Calculated properties

Task: estimate the vdW-DF-cx result for the neutral point defect Sb_{Se} (6-fold site) in rhombohedral antimony(III) selenide (space group R-3m) (35 atoms/cell).
Answer: theoretical gap between filled and empty levels 0.000 eV

Q: What does PBE+D3(BJ) give for monoclinic BiSb3Se3Te3 (space group Cm)?
A: The theoretical gap between filled and empty levels is 0.085 eV.

Task: estimate the MS2 result for the point defect Hg_{In} in chalcopyrite copper indium ditelluride (1/8 substitution).
Answer: theoretical gap between filled and empty levels 0.000 eV

Q: What does GFN1-xTB (tight binding) give for the neutral point defect V_{Ge} (site 2 of 6) in monoclinic SiGe (space group Cm) (36 atoms/cell)?
A: The theoretical gap between filled and empty levels is 0.000 eV.

Task: estimate the GFN1-xTB (tight binding) result for the point defect Al_{Ge} in rhombohedral GeSi7 (space group R3m) (1/4 substitution).
Answer: theoretical gap between filled and empty levels 0.000 eV

Task: estimate the DFT (PBE) result for the point defect Si_{Ge} in a sheet of Al2PbGeI2 (1/4 substitution).
Answer: theoretical gap between filled and empty levels 0.000 eV

Task: estimate the optB88-vdW result for WMo3Se4Te4 (space group P3m1).
Answer: theoretical gap between filled and empty levels 0.165 eV

Task: estimate the hybrid DFT (HSE06) result for the point defect Se_{Br} in monoclinic CdSbS2Br (space group C2/m) (with 25% selenium).
Answer: theoretical gap between filled and empty levels 1.205 eV, net spin moment of the cell 1 μB and largest spin moment on one atom 0.536 μB